Ia-3d Gd3Ga5O12(110) on F-43m ZnTe(110) by r2SCAN+rVV10 with HSE06 band edges (remark: 4f levels left out) -> E_v(film) - E_v(substrate) -1.97 eV, E_c(film) - E_c(substrate) 1.20 eV
Fm-3m CdO(100) on R-3c AlF3(10-14) by r2SCAN+rVV10 -> work of separation W_sep 0.588 J/m^2, shortest nearest-neighbor distance across the interface 1.82 Å, interfacial dipole -2.73 eV
cubic RuTe2(110) deposited on cubic Cu3NbS4(110) by r2SCAN+rVV10 -> work of separation W_sep 0.802 J/m^2, shortest nearest-neighbor distance across the interface 2.32 Å, interfacial dipole -0.205 eV
Pm-3m CsPbBr3(100) on Pm-3m BaZrO3(100) by r2SCAN+rVV10 -> work of separation W_sep 1.08 J/m^2, shortest nearest-neighbor distance across the interface 2.77 Å, interfacial dipole 1.30 eV
orthorhombic InPO4(010) deposited on tetragonal GeO2(101) by r2SCAN+rVV10 -> work of separation W_sep 0.651 J/m^2, shortest nearest-neighbor distance across the interface 1.87 Å, interfacial dipole -0.229 eV
P63/mmc Mg(0001) on Fm-3m BaF2(111) by r2SCAN+rVV10 (remark: this method failed a lab check: work of separation) -> work of separation W_sep 0.353 J/m^2
Nb2V [I4/mmm] by DFT-r2SCAN -> calculated energy gap 0.00 eV
cubic K2PtCl6(111) deposited on trigonal ZrSe2(0001) by r2SCAN+rVV10 -> work of separation W_sep 0.266 J/m^2, shortest nearest-neighbor distance across the interface 3.35 Å, interfacial dipole -0.102 eV
Pnnm FeP2(001) on Pnma LaRhO3(110), fit 2 by r2SCAN+rVV10 with HSE06 band edges -> E_v(film) - E_v(substrate) 1.09 eV, E_c(film) - E_c(substrate) 0.554 eV
cubic LaN(100) deposited on tetragonal Sr2ZnN2(001) by r2SCAN+rVV10 -> work of separation W_sep 1.79 J/m^2, shortest nearest-neighbor distance across the interface 2.55 Å, interfacial dipole 1.52 eV
orthorhombic Si2N2O(100) deposited on tetragonal CuInSe2(101), lattice match 2 by r2SCAN+rVV10 -> work of separation W_sep 1.89 J/m^2, shortest nearest-neighbor distance across the interface 2.06 Å, interfacial dipole 2.64 eV
cubic HoRh(110)/orthorhombic ZrGeTe4(010) interface by r2SCAN+rVV10 with HSE06 band edges (remark: this method failed a lab check: a barrier's change between two metals on one substrate; 4f levels left out) -> barrier height Φ_Bn 0.166 eV, barrier height Φ_Bp 0.472 eV